r²SCAN with semicore states predicts that a Ga atom (bonded to 5 O at 1.86 to 2.12 Å) in InGaZnO4 with an amorphous structure (quenched structure 8, no defects) (remark: such values missed their lab check; a learned potential made the glass) has a gallium-71 quadrupolar coupling C_Q of -21.0 MHz.